Q: What does r2SCAN give for an O atom (bonded to 4 Zn; 1.91 Å from the defect) at interstitial H (charge +1; as a hydroxyl; nearest metals Zn at 2.4 Å, Zn at 2.5 Å, Zn at 2.6 Å, Zn at 2.8 Å and Zn at 2.8 Å) in amorphous oxide of Ga and Zn in the atomic ratio 1:5 (remark: not checked against measurements; a learned potential made the glass; without the cell's charged background, about 0.2 eV higher per unit of positive charge; with the core hole its sign may differ)?
A: The O 1s binding energy shift without final-state effects, relative to the O average in the defect-free film is -0.02 eV and the defect-induced initial-state shift in the O 1s binding energy of the same atom is 0.15 eV.

Q: What does r2SCAN give for an O atom (bonded to 1 Ga and 2 Zn; 3.05 Å from the defect) at an O vacancy (charge 0; the missing O was bonded to 2 Ga and 1 Zn; nearest metals Ga at 1.5 Å, Ga at 1.6 Å, Zn at 3.3 Å, Ga at 3.3 Å and Ga at 3.5 Å) in amorphous oxide of Ga and Zn in the atomic ratio 2:1 (remark: not checked against measurements; a learned potential made the glass; with the core hole its sign may differ)?
A: The O 1s binding energy shift without final-state effects, relative to the O average in the defect-free film is -0.85 eV and the defect-induced initial-state shift in the O 1s binding energy of the same atom is 0.12 eV.

Task: estimate the r2SCAN result for an O atom (bonded to 3 In and 1 Ga; 2.30 Å from the defect) at an O vacancy (charge 0; the missing O was bonded to 2 In and 1 Ga; nearest metals In at 1.7 Å, In at 1.9 Å, Ga at 2.0 Å, In at 3.6 Å and In at 3.8 Å) in amorphous oxide of In and Ga in the atomic ratio 2:1 (remark: not checked against measurements; a learned potential made the glass; with the core hole its sign may differ).
Answer: O 1s binding energy shift without final-state effects, relative to the O average in the defect-free film 0.34 eV and defect-induced initial-state shift in the O 1s binding energy of the same atom -0.01 eV

Q: What does r2SCAN give for an O atom (bonded to 2 In and 1 Ga; 3.84 Å from the defect) at interstitial H (charge +1; as a hydroxyl; nearest metals Ga at 2.6 Å, In at 2.7 Å, In at 2.7 Å, Ga at 3.0 Å and Zn at 3.4 Å) in InGaZnO4 with an amorphous structure (remark: not checked against measurements; a learned potential made the glass; includes a lasting rearrangement of the glass; without the cell's charged background, about 0.2 eV higher per unit of positive charge; with the core hole its sign may differ)?
A: The O 1s binding energy shift without final-state effects, relative to the O average in the defect-free film is -0.14 eV and the defect-induced initial-state shift in the O 1s binding energy of the same atom is -0.09 eV.

Q: What does r2SCAN give for an O atom (bonded to 1 In and 2 Zn; 3.63 Å from the defect) at an O vacancy holding two H (charge +2; as one H on metal and a hydroxyl; the missing O was bonded to 1 In, 1 Ga and 1 Zn; nearest metals Ga at 2.1 Å, Zn at 2.2 Å, In at 2.7 Å, Ga at 2.8 Å and Zn at 3.1 Å) in non-crystalline In–Ga–Zn oxide with [In]:[Ga]:[Zn] = 1:4:1 (remark: not checked against measurements; a learned potential made the glass; without the cell's charged background, about 0.2 eV higher per unit of positive charge; with the core hole its sign may differ)?
A: The O 1s binding energy shift without final-state effects, relative to the O average in the defect-free film is -0.20 eV and the defect-induced initial-state shift in the O 1s binding energy of the same atom is 0.29 eV.

Task: estimate the r2SCAN result for an O atom (bonded to 2 In and 1 Ga; 3.21 Å from the defect) at an O vacancy (charge 0; the missing O was bonded to 2 In and 1 Ga; nearest metals Zn at 1.5 Å, Ga at 1.8 Å, In at 2.2 Å, In at 2.4 Å and In at 3.7 Å) in non-crystalline In–Ga–Zn oxide with [In]:[Ga]:[Zn] = 1:2:1 (remark: not checked against measurements; a learned potential made the glass; with the core hole its sign may differ).
Answer: O 1s binding energy shift without final-state effects, relative to the O average in the defect-free film 0.20 eV and defect-induced initial-state shift in the O 1s binding energy of the same atom 0.34 eV

Task: estimate the r2SCAN result for an O atom (bonded to 4 In; 3.42 Å from the defect) at interstitial H (charge -1; as a hydroxyl; nearest metals In at 2.3 Å, In at 2.6 Å, In at 2.7 Å, In at 2.9 Å and In at 3.0 Å) in In2O3 with an amorphous structure (remark: not checked against measurements; a learned potential made the glass; metals trap two of the electrons, and in HSE06 such forms are almost never as stable as charge +1; includes a lasting rearrangement of the glass; without the cell's charged background, about 0.2 eV higher per unit of positive charge; with the core hole its sign may differ).
Answer: O 1s binding energy shift without final-state effects, relative to the O average in the defect-free film 0.25 eV and defect-induced initial-state shift in the O 1s binding energy of the same atom -0.03 eV

Q: What does r2SCAN give for an O atom (of a hydroxyl; neighbours Ga at 1.89 Å (which has 4 O), Ga at 2.03 Å (6 O); H at 0.974 Å; 0.97 Å from the defect) at interstitial H (charge +1; as a hydroxyl; nearest metals Ga at 2.3 Å, Ga at 2.5 Å, Ga at 2.5 Å, Ga at 2.7 Å and Ga at 3.2 Å) in amorphous oxide of In and Ga in the atomic ratio 1:5 (remark: not checked against measurements; a learned potential made the glass; without the cell's charged background, about 0.2 eV higher per unit of positive charge; with the core hole its sign may differ)?
A: The O 1s binding energy shift without final-state effects, relative to the O average in the defect-free film is 0.83 eV and the defect-induced initial-state shift in the O 1s binding energy of the same atom is 1.31 eV.

Q: What does r2SCAN give for an O atom (bonded to 2 In, 1 Ga and 1 Zn; to 2 In, 1 Ga and 2 Zn without the defect; 2.77 Å from the defect) at an O vacancy holding one H (charge -1; as H on metal; the missing O was bonded to 1 In and 2 Zn; nearest metals Zn at 1.2 Å, In at 1.8 Å, Zn at 2.0 Å, Zn at 3.2 Å and Zn at 3.3 Å) in non-crystalline In–Ga–Zn oxide with [In]:[Ga]:[Zn] = 2:1:3 (remark: not checked against measurements; a learned potential made the glass; it may ionize in a larger cell; metals trap two of the electrons, and in HSE06 such forms are almost never as stable as charge +1; without the cell's charged background, about 0.2 eV higher per unit of positive charge; with the core hole its sign may differ)?
A: The O 1s binding energy shift without final-state effects, relative to the O average in the defect-free film is -0.04 eV and the defect-induced initial-state shift in the O 1s binding energy of the same atom is -0.17 eV.

Q: What does r2SCAN give for an O atom (bonded to 1 Ga and 2 Zn; to 2 Ga and 2 Zn without the defect; 3.68 Å from the defect) at an O vacancy (charge +2; the missing O was bonded to 1 Ga and 2 Zn; nearest metals Zn at 1.8 Å, Ga at 1.9 Å, Zn at 2.2 Å, Ga at 3.1 Å and Zn at 3.4 Å) in amorphous oxide of Ga and Zn in the atomic ratio 1:2 (remark: not checked against measurements; a learned potential made the glass; includes a lasting rearrangement of the glass; without the cell's charged background, about 0.2 eV higher per unit of positive charge; with the core hole its sign may differ)?
A: The O 1s binding energy shift without final-state effects, relative to the O average in the defect-free film is -0.31 eV and the defect-induced initial-state shift in the O 1s binding energy of the same atom is -0.36 eV.

Task: estimate the r2SCAN result for an O atom (bonded to 2 Ga; 3.43 Å from the defect) at an O vacancy (charge 0; the missing O was bonded to 2 In and 1 Ga; nearest metals In at 1.3 Å, In at 1.8 Å, Ga at 2.9 Å, Zn at 3.3 Å and Zn at 3.5 Å) in non-crystalline In–Ga–Zn oxide with [In]:[Ga]:[Zn] = 1:3:2 (remark: not checked against measurements; a learned potential made the glass; with the core hole its sign may differ).
Answer: O 1s binding energy shift without final-state effects, relative to the O average in the defect-free film -0.34 eV and defect-induced initial-state shift in the O 1s binding energy of the same atom 0.02 eV

Task: estimate the r2SCAN result for an O atom (bonded to 3 In and 1 Ga; 3.05 Å from the defect) at an O vacancy (charge 0; the missing O was bonded to 3 In and 1 Zn; nearest metals In at 1.9 Å, Zn at 1.9 Å, In at 2.1 Å, In at 3.2 Å and Zn at 3.5 Å) in non-crystalline In–Ga–Zn oxide with [In]:[Ga]:[Zn] = 3:2:1 (remark: not checked against measurements; a learned potential made the glass; it may ionize in a larger cell; with the core hole its sign may differ).
Answer: O 1s binding energy shift without final-state effects, relative to the O average in the defect-free film -0.01 eV and defect-induced initial-state shift in the O 1s binding energy of the same atom 0.07 eV

Q: What does r2SCAN give for an O atom (bonded to 2 In and 2 Zn; 2.84 Å from the defect) at an O vacancy (charge +2; the missing O was bonded to 3 In; nearest metals In at 2.5 Å, In at 2.6 Å, In at 3.0 Å, Zn at 3.2 Å and Zn at 3.4 Å) in amorphous In-Ga-Zn oxide (In:Ga:Zn = 3:1:2) (remark: not checked against measurements; a learned potential made the glass; without the cell's charged background, about 0.2 eV higher per unit of positive charge; with the core hole its sign may differ)?
A: The O 1s binding energy shift without final-state effects, relative to the O average in the defect-free film is -0.17 eV and the defect-induced initial-state shift in the O 1s binding energy of the same atom is 0.03 eV.

Task: estimate the r2SCAN result for an O atom (bonded to 2 In and 2 Zn; 2.90 Å from the defect) at interstitial H (charge +1; as a hydroxyl; nearest metals Zn at 2.2 Å, In at 2.5 Å, Zn at 2.5 Å, In at 2.5 Å and In at 2.6 Å) in non-crystalline In–Ga–Zn oxide with [In]:[Ga]:[Zn] = 5:1:6 (remark: not checked against measurements; a learned potential made the glass; without the cell's charged background, about 0.2 eV higher per unit of positive charge; with the core hole its sign may differ).
Answer: O 1s binding energy shift without final-state effects, relative to the O average in the defect-free film -0.08 eV and defect-induced initial-state shift in the O 1s binding energy of the same atom 0.20 eV

Task: estimate the r2SCAN result for an O atom (bonded to 2 In and 1 Ga; 2.87 Å from the defect) at an O vacancy (charge +2; the missing O was bonded to 3 In and 1 Zn; nearest metals In at 2.2 Å, In at 2.4 Å, Zn at 2.7 Å, In at 2.7 Å and Zn at 2.9 Å) in non-crystalline In–Ga–Zn oxide with [In]:[Ga]:[Zn] = 3:1:1 (remark: not checked against measurements; a learned potential made the glass; without the cell's charged background, about 0.2 eV higher per unit of positive charge; with the core hole its sign may differ).
Answer: O 1s binding energy shift without final-state effects, relative to the O average in the defect-free film -0.05 eV and defect-induced initial-state shift in the O 1s binding energy of the same atom 0.29 eV

Task: estimate the r2SCAN result for an O atom (bonded to 4 In; 3.05 Å from the defect) at an O vacancy with one H 2.3 Å away (charge -1; as H on metal; the missing O was bonded to 3 In; the metals nearest to the vacant site are In at 1.3 Å, In at 2.0 Å, In at 2.5 Å, In at 3.7 Å and In at 3.8 Å) in amorphous oxide of In and Ga in the atomic ratio 3:1 (remark: not checked against measurements; a learned potential made the glass; the structure isn't a minimum in HSE06; it may ionize in a larger cell; metals trap two of the electrons, and in HSE06 such forms are almost never as stable as charge +1; without the cell's charged background, about 0.2 eV higher per unit of positive charge; with the core hole its sign may differ).
Answer: O 1s binding energy shift without final-state effects, relative to the O average in the defect-free film 0.00 eV and defect-induced initial-state shift in the O 1s binding energy of the same atom 0.13 eV

Q: What does r2SCAN give for an O atom (bonded to 2 Ga and 1 Zn; 3.02 Å from the defect) at an O vacancy (charge 0; the missing O was bonded to 2 Ga and 2 Zn; nearest metals Ga at 1.5 Å, Zn at 1.6 Å, Zn at 2.3 Å, Ga at 2.7 Å and Ga at 3.5 Å) in non-crystalline In–Ga–Zn oxide with [In]:[Ga]:[Zn] = 1:3:6 (remark: not checked against measurements; a learned potential made the glass; with the core hole its sign may differ)?
A: The O 1s binding energy shift without final-state effects, relative to the O average in the defect-free film is 0.49 eV and the defect-induced initial-state shift in the O 1s binding energy of the same atom is -0.11 eV.

Task: estimate the r2SCAN result for an O atom (bonded to 3 Ga; 3.67 Å from the defect) at an O vacancy holding one H (charge -1; as H on metal; the missing O was bonded to 1 In and 3 Ga; nearest metals Ga at 1.7 Å, Ga at 1.9 Å, Ga at 2.2 Å, In at 2.5 Å and Ga at 3.4 Å) in amorphous oxide of In and Ga in the atomic ratio 1:2 (remark: not checked against measurements; a learned potential made the glass; it may ionize in a larger cell; metals trap two of the electrons, and in HSE06 such forms are almost never as stable as charge +1; without the cell's charged background, about 0.2 eV higher per unit of positive charge; with the core hole its sign may differ).
Answer: O 1s binding energy shift without final-state effects, relative to the O average in the defect-free film -0.14 eV and defect-induced initial-state shift in the O 1s binding energy of the same atom -0.06 eV

Q: What does r2SCAN give for an O atom (bonded to 1 Ga and 3 Zn; 2.82 Å from the defect) at interstitial H (charge -1; as H on metal; nearest metals Zn at 1.6 Å, Zn at 2.0 Å, Zn at 3.2 Å, Ga at 3.2 Å and Zn at 3.5 Å) in amorphous Ga-Zn oxide (Ga:Zn = 1:1) (remark: not checked against measurements; a learned potential made the glass; usually not the lowest form at this charge; without the cell's charged background, about 0.2 eV higher per unit of positive charge; with the core hole its sign may differ)?
A: The O 1s binding energy shift without final-state effects, relative to the O average in the defect-free film is -0.23 eV and the defect-induced initial-state shift in the O 1s binding energy of the same atom is -0.24 eV.

Q: What does r2SCAN give for an O atom (bonded to 3 In and 1 Zn; 2.42 Å from the defect) at an O vacancy with one H 4.4 Å away (charge -1; as H on metal; the missing O was bonded to 2 In and 2 Zn; the metals nearest to the vacant site are In at 1.8 Å, In at 2.0 Å, Zn at 2.2 Å, Zn at 3.2 Å and In at 3.5 Å) in amorphous In-Zn oxide (In:Zn = 2:1) (remark: not checked against measurements; a learned potential made the glass; the structure isn't a minimum in HSE06; it may ionize in a larger cell; metals trap two of the electrons, and in HSE06 such forms are almost never as stable as charge +1; without the cell's charged background, about 0.2 eV higher per unit of positive charge; with the core hole its sign may differ)?
A: The O 1s binding energy shift without final-state effects, relative to the O average in the defect-free film is 0.11 eV and the defect-induced initial-state shift in the O 1s binding energy of the same atom is 0.01 eV.

Task: estimate the r2SCAN result for an O atom (bonded to 3 In and 1 Zn; to 2 In and 2 Zn without the defect; 3.13 Å from the defect) at an O vacancy holding one H (charge +1; as H on metal; the missing O was bonded to 3 In and 1 Zn; nearest metals In at 2.0 Å, In at 2.3 Å, Zn at 2.6 Å, In at 2.7 Å and In at 3.6 Å) in amorphous oxide of In and Zn in the atomic ratio 1:3 (remark: not checked against measurements; a learned potential made the glass; without the cell's charged background, about 0.2 eV higher per unit of positive charge; with the core hole its sign may differ).
Answer: O 1s binding energy shift without final-state effects, relative to the O average in the defect-free film -0.02 eV and defect-induced initial-state shift in the O 1s binding energy of the same atom 0.02 eV

Q: What does r2SCAN give for an O atom (of a hydroxyl; neighbours Zn at 2.05 Å (which has 4 O), Zn at 2.12 Å (5 O), Zn at 2.13 Å (5 O); H at 0.965 Å; 0.97 Å from the defect) at interstitial H (charge -1; as a hydroxyl; nearest metals Zn at 2.5 Å, Zn at 2.5 Å, In at 2.7 Å, Zn at 2.7 Å and Zn at 2.8 Å) in non-crystalline In–Ga–Zn oxide with [In]:[Ga]:[Zn] = 1:1:4 (remark: not checked against measurements; a learned potential made the glass; metals trap two of the electrons, and in HSE06 such forms are almost never as stable as charge +1; includes a lasting rearrangement of the glass; without the cell's charged background, about 0.2 eV higher per unit of positive charge; with the core hole its sign may differ)?
A: The O 1s binding energy shift without final-state effects, relative to the O average in the defect-free film is 0.38 eV and the defect-induced initial-state shift in the O 1s binding energy of the same atom is 0.63 eV.

Task: estimate the r2SCAN result for an O atom (bonded to 3 In; 2.17 Å from the defect) at interstitial H (charge +1; as a hydroxyl; nearest metals Zn at 2.4 Å, In at 2.7 Å, In at 2.8 Å, In at 3.0 Å and In at 3.5 Å) in amorphous In-Zn oxide (In:Zn = 5:1) (remark: not checked against measurements; a learned potential made the glass; without the cell's charged background, about 0.2 eV higher per unit of positive charge; with the core hole its sign may differ).
Answer: O 1s binding energy shift without final-state effects, relative to the O average in the defect-free film 0.06 eV and defect-induced initial-state shift in the O 1s binding energy of the same atom 0.52 eV

Task: estimate the r2SCAN result for an O atom (bonded to 2 In and 2 Zn; 2.86 Å from the defect) at an O vacancy holding two H (charge +2; as one H on metal and a hydroxyl; the missing O was bonded to 3 In and 1 Zn; nearest metals Zn at 1.8 Å, In at 2.2 Å, In at 2.3 Å, In at 2.8 Å and In at 3.0 Å) in amorphous oxide of In and Zn in the atomic ratio 1:1 (remark: not checked against measurements; a learned potential made the glass; without the cell's charged background, about 0.2 eV higher per unit of positive charge; with the core hole its sign may differ).
Answer: O 1s binding energy shift without final-state effects, relative to the O average in the defect-free film 0.40 eV and defect-induced initial-state shift in the O 1s binding energy of the same atom 0.20 eV

Q: What does r2SCAN give for an O atom (bonded to 3 Ga; to 2 Ga and 1 Zn without the defect; 2.59 Å from the defect) at interstitial H (charge -1; as H on metal; nearest metals Ga at 1.6 Å, Zn at 2.0 Å, Ga at 3.1 Å, Zn at 3.1 Å and Zn at 3.2 Å) in amorphous oxide of Ga and Zn in the atomic ratio 5:1 (remark: not checked against measurements; a learned potential made the glass; usually not the lowest form at this charge; includes a lasting rearrangement of the glass; without the cell's charged background, about 0.2 eV higher per unit of positive charge; with the core hole its sign may differ)?
A: The O 1s binding energy shift without final-state effects, relative to the O average in the defect-free film is -0.53 eV and the defect-induced initial-state shift in the O 1s binding energy of the same atom is -0.43 eV.

Task: estimate the r2SCAN result for an O atom (bonded to 2 In and 1 Zn; 3.73 Å from the defect) at an O vacancy holding two H (charge +2; as one H on metal and a hydroxyl; the missing O was bonded to 4 In; nearest metals In at 2.1 Å, In at 2.3 Å, In at 2.5 Å, In at 2.6 Å and Ga at 3.3 Å) in non-crystalline In–Ga–Zn oxide with [In]:[Ga]:[Zn] = 4:1:1 (remark: not checked against measurements; a learned potential made the glass; without the cell's charged background, about 0.2 eV higher per unit of positive charge; with the core hole its sign may differ).
Answer: O 1s binding energy shift without final-state effects, relative to the O average in the defect-free film 0.23 eV and defect-induced initial-state shift in the O 1s binding energy of the same atom 0.11 eV

Task: estimate the r2SCAN result for an O atom (bonded to 4 Zn; 3.60 Å from the defect) at interstitial H (charge +1; as a hydroxyl; nearest metals Zn at 2.3 Å, Zn at 2.4 Å, Zn at 2.5 Å, Zn at 2.5 Å and Zn at 2.8 Å) in amorphous In-Zn oxide (In:Zn = 1:5) (remark: not checked against measurements; a learned potential made the glass; without the cell's charged background, about 0.2 eV higher per unit of positive charge; with the core hole its sign may differ).
Answer: O 1s binding energy shift without final-state effects, relative to the O average in the defect-free film 0.60 eV and defect-induced initial-state shift in the O 1s binding energy of the same atom 0.16 eV

Q: What does r2SCAN give for an O atom (bonded to 1 In, 1 Ga and 1 Zn; 3.72 Å from the defect) at an O vacancy (charge 0; the missing O was bonded to 3 In and 1 Zn; nearest metals In at 1.8 Å, Zn at 2.1 Å, In at 2.3 Å, In at 2.3 Å and Ga at 3.3 Å) in non-crystalline In–Ga–Zn oxide with [In]:[Ga]:[Zn] = 2:1:1 (remark: not checked against measurements; a learned potential made the glass; with the core hole its sign may differ)?
A: The O 1s binding energy shift without final-state effects, relative to the O average in the defect-free film is -0.31 eV and the defect-induced initial-state shift in the O 1s binding energy of the same atom is 0.03 eV.

Task: estimate the r2SCAN result for an O atom (bonded to 1 In, 1 Ga and 1 Zn; 3.58 Å from the defect) at interstitial H (charge -1; as a hydroxyl; nearest metals In at 2.6 Å, In at 2.7 Å, Ga at 2.7 Å, In at 2.8 Å and In at 3.0 Å) in non-crystalline In–Ga–Zn oxide with [In]:[Ga]:[Zn] = 2:1:2 (remark: not checked against measurements; a learned potential made the glass; it may ionize in a larger cell; metals trap two of the electrons, and in HSE06 such forms are almost never as stable as charge +1; includes a lasting rearrangement of the glass; without the cell's charged background, about 0.2 eV higher per unit of positive charge; with the core hole its sign may differ).
Answer: O 1s binding energy shift without final-state effects, relative to the O average in the defect-free film -0.06 eV and defect-induced initial-state shift in the O 1s binding energy of the same atom 0.21 eV

Q: What does r2SCAN give for an O atom (neighbours Ga at 1.85 Å (which has 5 O), Ga at 2.02 Å (5 O), In at 2.19 Å (6 O), In at 2.31 Å (6 O)) in amorphous oxide of In and Ga in the atomic ratio 1:1 (defect-free, melt-quenched sample 8) (remark: not checked against measurements; a learned potential made the glass)?
A: The O 1s binding energy shift without final-state effects, relative to the O average in the defect-free film is -0.01 eV.

Task: estimate the r2SCAN result for an O atom (bonded to 4 In; 3.85 Å from the defect) at interstitial H (charge +1; as a hydroxyl; nearest metals In at 2.6 Å, In at 2.6 Å, Zn at 2.7 Å, In at 2.8 Å and In at 3.3 Å) in non-crystalline In–Ga–Zn oxide with [In]:[Ga]:[Zn] = 10:1:1 (remark: not checked against measurements; a learned potential made the glass; without the cell's charged background, about 0.2 eV higher per unit of positive charge; with the core hole its sign may differ).
Answer: O 1s binding energy shift without final-state effects, relative to the O average in the defect-free film -0.07 eV and defect-induced initial-state shift in the O 1s binding energy of the same atom 0.26 eV

Q: What does r2SCAN give for an O atom (bonded to 2 In and 2 Zn; 3.24 Å from the defect) at an O vacancy (charge +2; the missing O was bonded to 2 In and 2 Zn; nearest metals Zn at 2.3 Å, In at 2.3 Å, In at 2.4 Å, Zn at 2.9 Å and Zn at 3.2 Å) in non-crystalline In–Ga–Zn oxide with [In]:[Ga]:[Zn] = 1:1:2 (remark: not checked against measurements; a learned potential made the glass; includes a lasting rearrangement of the glass; without the cell's charged background, about 0.2 eV higher per unit of positive charge; with the core hole its sign may differ)?
A: The O 1s binding energy shift without final-state effects, relative to the O average in the defect-free film is 0.01 eV and the defect-induced initial-state shift in the O 1s binding energy of the same atom is 0.01 eV.